Calculations on the neutral Ir(Ni) defect in LaIr₃Ni₂ (P6/mmm) (supercell of 36 atoms) with DFT (r2SCAN) yield a mean outward shift of the defect site's first shell of neighbours of 0.048 Å and a largest shift of a host atom of 0.057 Å. Calculations on the neutral V(Ni) defect (site 2 of 3) in Ni₃Sb (I4/mmm) (supercell of 32 atoms) with DFT (r2SCAN) yield a mean outward shift of the defect site's first shell of neighbours of -0.015 Å and a largest shift of a host atom of 0.077 Å. With DFT (r2SCAN), we obtain for the neutral Ag(Mg) defect (next to 4 Ag, 7 Mg and 3 Rh) in Mg₆RhAg₂ (P-3m1) (supercell of 36 atoms) a mean outward shift of the defect site's first shell of neighbours of -0.009 Å and a largest shift of a host atom of 0.072 Å. Calculations on the neutral V(Ru) defect in TiRuCoGe (F-43m) (supercell of 32 atoms) with DFT (r2SCAN) yield a mean outward shift of the defect site's first shell of neighbours of -0.093 Å and a largest shift of a host atom of 0.117 Å. With DFT-PBEsol, we obtain for a neutral Sn-on-Te antisite in HfSnS2Te2 (Imma) (24-atom cell) a mean outward shift of the defect site's first shell of neighbours of -0.028 Å and a largest shift of a host atom of 0.491 Å. Calculations on a neutral As-on-Al antisite (site 2 of 3) in In3Ga2Al3As8 (Cm) (48-atom cell) with DFT (r2SCAN) yield a mean outward shift of the defect site's first shell of neighbours of 0.142 Å and a largest shift of a host atom of 0.177 Å. With DFT-PBEsol, we obtain for the neutral V(O) defect (site 1 of 9) in La₅LuO₉ (P3m1) (supercell of 45 atoms) a mean outward shift of the defect site's first shell of neighbours of 0.117 Å and a largest shift of a host atom of 0.140 Å. Calculations on a neutral Mg vacancy in Mg2MnAu9 (P4/mmm) (24-atom cell) with DFT-PBEsol yield a mean outward shift of the defect site's first shell of neighbours of -0.035 Å and a largest shift of a host atom of 0.072 Å.